* Nb_3/θ-TaN(0001):NH (1 ML, on the next N sites), lowest form found, unreacted with the surface: RPBE (remark: the same calculation in r2SCAN+rVV10 missed its lab check; rests on an intact structure that is metastable against reacting with the surface; an idealized termination) per-atom dissociation energy of the supported cluster into isolated adatoms -0.33 eV, reaction energy for cluster(N) → cluster(N−1) + isolated adatom, all adsorbed -0.49 eV, ΔE per atom relative to bulk metal 2.30 eV, E$_b$/n relative to isolated gas-phase atoms (positive = bound) 4.08 eV
* amorphous indium gallium zinc oxide with an atomic ratio of In:Ga:Zn = 5:1:6, O atom (bonded to 2 In and 2 Zn; 2.91 Å from the defect) at an O vacancy (charge +2; the missing O was bonded to 4 Zn; nearest metals Zn at 2.5 Å, Zn at 2.6 Å, Zn at 2.6 Å, Zn at 2.9 Å and Zn at 3.0 Å): DFT-r2SCAN (remark: not checked against measurements; a learned potential made the glass; without the cell's charged background, about 0.2 eV higher per unit of positive charge; with the core hole its sign may differ) initial-state oxygen 1s core-electron binding energy minus its mean value in the film without defects 0.11 eV, initial-state contribution to the O 1s binding energy shift, referenced to the same atom with no defect present 0.08 eV
* Ge(OH)$_2$F-GeH$_3$ + F⁻ reaction in water (Ge-Ge cleavage, Ge cluster model), 3 further explicit waters, etchant at 1 mol/L, associative path: LC-ωPBE-D3(BJ)/SMD//B3LYP-D4 (remark: this method missed its lab check; the change with temperature is unreliable; B3LYP-D4 and ωB97M-V disagree, so the saddle may be misplaced; a lower path may exist; ωB97M-V's barriers for Ge and SiGe are far above those from measured etch rates) log10 of the per-bond transition state theory rate in s⁻¹ at 80 °C in 1 M etchant -13.3
* Al$_3$O$_3$N in the amorphous state, reaction Al-O + H2 → Al-H + H-O of one molecule with one Al-O bond, at one 1.78 Å bond picked for a low product, with the attacked Al bonded to 4 O and 1 N, and the leaving O to 3 Al at angles of 131° and 134° to the bond: PBE0-D3(BJ) on r2SCAN+rVV10 geometries (remark: the same calculation in r2SCAN+rVV10 missed its lab check on reaction energies; a learned potential made the glass; other bonds change too; the search is unsure in glasses with a metal; the attacked bond doesn't fully break) ΔE$_{rxn}$ (vs. free molecule + empty glass, negative = favourable) 0.08 eV
* the aqueous cleavage of the Si-C bond of SiF3-CH2CH2SiH3 (a cluster model of SiC or SiCO) by HF, 3 further explicit waters, etchant at 1 mol/L, associative path: ωB97M-V/C-PCM//B3LYP-D4 (remark: this method missed its lab check) ΔG‡(25 °C, largest rise from reactants or any earlier minimum) 145.1 kJ mol⁻¹, log10 of the per-bond transition state theory rate in s⁻¹ at 25 °C in 1 M etchant -12.6
* the reaction Ir(CH2CHCH2)3* → Ir(CH2CHCH2)2* + CH2CHCH2* on Ir(111) precovered with 5.6 CO per nm², 1.61 nm² cell: harmonic transition-state theory on optB88-vdW//rev-vdW-DF2 (remark: the same calculation in rev-vdW-DF2 missed its lab check on clean surfaces' barriers; the barrier may be too high, as the path starts above the reactants' lowest state; no saddle was found on the path; may be too fast, as any rise to the separated fragments isn't counted) log10 k$_{fwd}$ (s⁻¹) at 200 °C 6.9, log10 k$_{fwd}$ (s⁻¹) at 300 °C 8.1, log10 k$_{fwd}$ (s⁻¹) at 400 °C 9.0
* bare In$_{0.5}$Ga$_{0.5}$As(110) surface, I atom (in H2ISi; bonded to Si) of reacted SiH2I2 (split into H2ISi (on As) and I (on In)), coverage 0.69 per nm²: r2SCAN+rVV10 (remark: the alloy is an ordered stand-in; other products may be lower) r(I-Si) 2.50 Å, height above the topmost non-hydrogen atom of the adsorbate-free surface 1.8 Å
* polar orthorhombic HfO$_2$ (space group 29) with cation-site Gd at 6.25% and compensating O vacancies on 1.56% of the O sublattice, (111) film at +1% biaxial strain, one quasi-random Hf30Gd2O63 cell, uniform polarization reversal with oxygen crossing the cation planes, through Pbcm: r2SCAN+rVV10 (remark: this method missed its lab check; real films switch at far lower fields) forward-switching intrinsic E$_c$, from the steepest gradient of the energy–polarization path 19.4 MV/cm, homogeneous-switching coercive field from the path's steepest slope, backward 18.6 MV/cm